DFT results

GGA-PBE run on cubic InTlCs₂Cl₆ (Fm3̄m), superlattice, 1/1 stacking finished: conduction-band effective mass = 0.40 m_0
PBE+D3(BJ) run on monoclinic PdPtTe₂S₂ (Pm) finished: computed VBM–CBM gap = 0.00 eV
r2SCAN+D3(BJ) run on Sn2Ge2S3Se4Te (P3m1), 2 + 2 superlattice finished: D_calc = 5.349 g cm⁻³, average nearest-neighbor distance = 2.597 Å, lattice constant a = 3.674 Å, lattice constant c = 24.50 Å, mean interatomic distance between tin and its 6 nearest neighbouring atoms = 2.678 Å, mean interatomic distance between germanium and its 6 nearest neighbouring atoms = 2.558 Å
r²SCAN run on tulameenite (CuPt₂Fe) (remark: not the ground state; doubtful: it includes the strain energy of another functional's geometry) finished: ΔEf = -0.27 eV per atom